With r2SCAN+rVV10, we obtain for Zr2Al4C5 (space group R-3m) a work of adhesion to Zn(0001) (r2SCAN+rVV10) of 1.08 J/m^2. With r2SCAN+rVV10, we obtain for Ti6Ga3N2 (space group P63/mcm) (partner: Zn(0001)) a work of adhesion to Zn(0001) (r2SCAN+rVV10) of 3.28 J/m^2 and a r2SCAN+rVV10 wetting ratio with Zn(0001) of 2.76.